DFT results

Q: What does r2SCAN+rVV10 give for 4H-indium nitride(21-30)?
A: The surface energy is 1.76 J/m^2.

Task: estimate the r2SCAN+rVV10 result for the (123) surface of RbReO4 [I41/a].
Answer: surface energy 0.34 J/m^2

Q: What does r2SCAN give for trigonal Y<sub>4</sub>Cu<sub>2</sub>Te<sub>3</sub>(01-13) [No. 164]?
A: The surface energy is 0.69 J/m^2.

Task: estimate the r2SCAN result for monoclinic K<sub>4</sub>Zn<sub>2</sub>OS<sub>3</sub>(010) [No. 8].
Answer: surface energy 0.59 J/m^2

Q: What does r2SCAN give for rhombohedral ZnSi(BO<sub>3</sub>)<sub>2</sub>(10-17) [No. 148]?
A: The surface energy is 0.97 J/m^2.

Q: What does r2SCAN give for pyrochlore Tl<sub>2</sub>Ru<sub>2</sub>O<sub>7</sub>(210)?
A: The surface energy is 1.08 J/m^2.

Task: estimate the r2SCAN result for monoclinic Ti<sub>5</sub>O<sub>7</sub>(010) [No. 12].
Answer: surface energy 1.08 J/m^2

Q: What does r2SCAN+rVV10 give for orthorhombic Cs<sub>2</sub>NaTaSe<sub>4</sub>(012) [No. 70]?
A: The surface energy is 0.22 J/m^2.

Q: What does r2SCAN+rVV10 give for the (130) surface plane of orthorhombic (CO<sub>2</sub>)(TeF<sub>6</sub>) [No. 65]?
A: The surface energy is 0.12 J/m^2.

Q: What does r2SCAN give for rhombohedral Zr<sub>2</sub>Cu<sub>2</sub>Zn<sub>15</sub>(11-20) [No. 166]?
A: The surface energy is 1.40 J/m^2.

Task: estimate the r2SCAN+rVV10 result for trigonal CoTe<sub>3</sub>(10-12) [No. 162] (no spin).
Answer: surface energy 0.60 J/m^2

Q: What does r2SCAN give for the (110) surface of Mo4NiC2 [I4/mmm] (no spin)?
A: The surface energy is 1.81 J/m^2.